Calculated properties

Compound	System	Theory	Remark	Result
hydroxylated monoclinic ZrO2(-111), with 4.5 bridging OH per nm²	C atom (in C4H11N2Zr; bonded to 3 H and N; one of 3 alike) of the adsorbed product of the step O-Zr(NMe2)3* → O-Zr(NMe2)(NMeCH2)* + HNMe2 (earlier: Zr(NMe2)4 binds at O-H and loses NMe2 as HNMe2), coverage 0.75 per nm²	PBEsol ΔSCF on r2SCAN+rVV10 geometries	not checked against measurements; the product may have lower forms	C 1s chemical shift relative to C bonded to 3 H and N in gaseous tetrakis(dimethylamido)zirconium, averaged over 8 such atoms -0.82 eV
OH-terminated α-cristobalite SiO₂(101) bearing 4.9 single Si–OH groups per square nanometer	C atom (in C4H10AlO3; bonded to 2 H, C and Al) of the adsorbed product of the step O-AlEt2* + O3 → O-AlEt(OOOEt)* (earlier: AlEt3 monomer binds at O-H and loses Et as C2H6), areal coverage of 0.61 per square nanometer	PBEsol ΔSCF on r2SCAN+rVV10 geometries	not checked against measurements; the product may have lower forms	binding-energy shift ΔE_B of the C 1s level relative to C with 2 H, C and Al as neighbors in gaseous Et3Al -0.41 eV
clean Pt(111)	C atom (in CH2O; bonded to 2 H and O, and to Pt of the surface) of the adsorbed product of the step OMe* → H2C=O* + H* (earlier: OMe is adsorbed alone), areal coverage of 0.94 per square nanometer	r2SCAN ΔSCF on r2SCAN+rVV10 geometries	not checked against measurements; the program warned about the relaxation's electronic state; the product may have lower forms	core-level C 1s binding-energy shift (relative to C bonded to 3 H and O in gaseous MeOH, after adding the adsorbate-free surface's work function) -2.18 eV; initial-state part of the C 1s shift (relative to C bonded to 3 H and O in gaseous MeOH, after adding the adsorbate-free surface's work function) 1.91 eV; final-state (screening) part of the C 1s shift (relative to C bonded to 3 H and O in gaseous MeOH, after adding the adsorbate-free surface's work function) -4.09 eV
clean Mo(110)	C atom (in C6H18N3Ti; bonded to 3 H and N; C-N 1.44 Å) of the adsorbed product of the step Ti(NMe2)4 → Ti(NMe2)3* + NMe2*, areal coverage of 0.89 per square nanometer	r2SCAN ΔSCF on r2SCAN+rVV10 geometries	not checked against measurements; the product may have lower forms; the hole is probably overscreened in this small cell	core-level C 1s binding-energy shift (relative to C bonded to 3 H and N in gaseous Ti(NMe2)4, a mean over 8 such atoms, after adding the adsorbate-free surface's work function) -0.52 eV; final-state (screening) part of the C 1s shift (relative to C bonded to 3 H and N in gaseous Ti(NMe2)4, a mean over 8 such atoms, after adding the adsorbate-free surface's work function) -1.82 eV
Si(100)-(2×1) with two F atoms per dimer, one at each end	C atom (bonded to 3 H and N; C-N 1.45 Å; one of 6 alike) of intact adsorbed Sn(NMe2)4, areal coverage of 0.85 per square nanometer	r2SCAN ΔSCF on r2SCAN+rVV10 geometries	not checked against measurements; at best metastable, as a reacted form is lower	ΔBE(C 1s) relative to C bound to 3 H and N in TDMASn vapor 0.92 eV; initial-state component of the C 1s chemical shift with respect to C with one N and 3 H neighbours in tetrakis(dimethylamido)tin(IV) vapour 1.85 eV; ΔBE_FS(C 1s) vs. C bonded to 3 H and N in gas-phase Sn(N(CH3)2)4 -0.93 eV
bare Co(0001)	C atom (in CF; bonded to F, and to 3 Co of the surface) of reacted CF2 (split into CF (on Co) and F (on Co)), coverage 1.19 per nm²	PBEsol ΔSCF on r2SCAN+rVV10 geometries	not checked against measurements; other products may be lower	XPS chemical shift of C 1s vs. C bonded to 2 F in CF₂(g) (adsorbate-free surface work function added) -7.86 eV
bare GaN(101̄0) surface	C atom (bonded to 3 H and In; C-In 2.17 Å) of intact adsorbed InMe3, areal coverage of 1.01 per square nanometer	HSE06 ΔSCF on r2SCAN+rVV10 geometries	not checked against measurements; at best metastable, as a reacted form is lower	C 1s core-level shift relative to C bonded to 3 H and In in gas-phase InMe3 -1.13 eV
4H-SiC	Se_C defect, 4H polytype, charge +2, on the C site with 4 Si at 1.89 Å, atom: C with 4 Si at 1.84 to 1.90 Å, 3.2 Å from the defect	r2SCAN ΔSCF	such values missed their lab check	ΔE_B(C 1s) relative to the same site in the perfect lattice 0.91 eV; C 1s core-level binding energy shift relative to the average over C sites in the perfect crystal 0.89 eV; initial-state contribution to the C 1s core-level shift relative to the same site in the perfect crystal 0.94 eV; final-state term of the C 1s CLS (referenced to the equivalent site in the defect-free bulk) -0.03 eV
bare TiN(100) surface	C atom (in C2H5; bonded to 3 H and C) of the adsorbed product of the step ZnEt2 → ZnEt* + Et*, areal coverage of 0.86 per square nanometer	r2SCAN ΔSCF on r2SCAN+rVV10 geometries	not checked against measurements; the product may have lower forms	ΔBE (C 1s, adsorbate-free surface WF added) vs. C bonded to 3 H and C in DEZn gas -2.67 eV; initial-state part of the C 1s shift (relative to C bonded to 3 H and C in gaseous ZnEt2, after adding the adsorbate-free surface's work function) -0.60 eV; final-state (screening) part of the C 1s shift (relative to C bonded to 3 H and C in gaseous ZnEt2, after adding the adsorbate-free surface's work function) -2.07 eV
adsorbate-free β-Ga₂O₃(010)	C atom (bonded to H and 2 C, and to Ga of the surface) of intact adsorbed acetylacetone (enol), areal coverage of 0.73 per square nanometer	PBEsol ΔSCF on r2SCAN+rVV10 geometries	not checked against measurements; the surface is metastable, as it has a lower form; at best metastable, as a reacted form is lower; a bond of the surface opens	C 1s CLS vs. gaseous acetylacetone (C site bonded to H and 2 C) -0.14 eV
hydroxylated hexagonal La₂O₃(0001) surface at a coverage of 10.0 OH nm⁻²	C atom (in C6H17N2OZr; bonded to 3 H and N; one of 2 alike) of the adsorbed product of the step O-Zr(NEtMe)3* + H2O → O-Zr(NEtMe)2(OH)* + HNEtMe (earlier: Zr(NEtMe)4 binds at O-H and loses NEtMe as HNEtMe), areal coverage of 0.83 per square nanometer	PBEsol ΔSCF on r2SCAN+rVV10 geometries	not checked against measurements; one of several forms of this termination; the surface is metastable, as it has a lower form; the product may have lower forms; a little less sure, as it converged slowly	C 1s core-level binding-energy shift relative to C bonded to 3 H and N in gaseous Zr(NEtMe)4, averaged over 4 such atoms -1.55 eV
hydroxylated bixbyite In2O3(111), with 3.4 bridging OH per nm²	C atom (in C2H6In; bonded to 3 H and In; C-In 2.17 Å) of the adsorbed product of the step O-H* + InMe3 → O-InMe2* + CH4, coverage 0.56 per nm²	r2SCAN ΔSCF on r2SCAN+rVV10 geometries	not checked against measurements; the product may have lower forms	C 1s core-level shift relative to C bonded to 3 H and In in gas-phase InMe3 -1.01 eV; ΔE_IS(C 1s) relative to C bonded to 3 H and In in gaseous InMe3 -0.01 eV; final-state contribution to the C 1s core-level shift vs. C bonded to 3 H and In in gas-phase InMe3 -1.00 eV
hydroxylated (1̄11) face of monoclinic-phase HfO₂ bearing 2.3 terminal and 2.3 bridging OH groups per square nanometer	C atom (bonded to 3 H and Zn) of intact adsorbed ZnMe2, areal coverage of 0.76 per square nanometer	PBEsol ΔSCF on r2SCAN+rVV10 geometries	not checked against measurements	core-level C 1s binding-energy shift (relative to C bonded to 3 H and Zn in gaseous ZnMe2) -1.17 eV
bare θ-TaN(0001), ending in Ta	C atom (in C4H12NSi; bonded to 3 H and Si, and to Ta of the surface) of reacted SiMe3(NMe2) (split into C4H12NSi (on Ta), CH2 (on Ta) and H (on Ta)), areal coverage of 1.12 per square nanometer	PBEsol ΔSCF on r2SCAN+rVV10 geometries	not checked against measurements; the surface is metastable, as it has a lower form; other products may be lower	core-level C 1s binding-energy shift (relative to C bonded to 3 H and Si in gaseous SiMe3(NMe2), after adding the adsorbate-free surface's work function) -0.63 eV
β-Si₃N₄(0001) slab terminated by 6.0 NH₂ and 6.0 NH per square nanometer of surface	C atom (in C8H20N3W; bonded to 3 H and C; one of 6 alike) of the adsorbed product of the step N-W(NtBu)2(NMe2)* + NH3 → N-W(NtBu)2(NH2)* + HNMe2 (earlier: W(NtBu)2(NMe2)2 binds at N-H and loses NMe2 as HNMe2), areal coverage of 0.67 per square nanometer	HSE06 ΔSCF on r2SCAN+rVV10 geometries	not checked against measurements; the product may have lower forms	core-level C 1s binding-energy shift (relative to C bonded to 3 H and C in gaseous W(NtBu)2(NMe2)2) -0.91 eV
bare (0001) surface of α-Al₂O₃	C atom (in C8H24N4Ta; bonded to 3 H and N; one of 8 alike) of reacted Ta(NMe2)5 (split into C8H24N4Ta (on Al and O) and C2H6N (on Al)), areal coverage of 0.73 per square nanometer	r2SCAN ΔSCF on r2SCAN+rVV10 geometries	not checked against measurements; other products may be lower	ΔE_b C 1s relative to C bonded to 3 H and N in PDMAT vapor 0.24 eV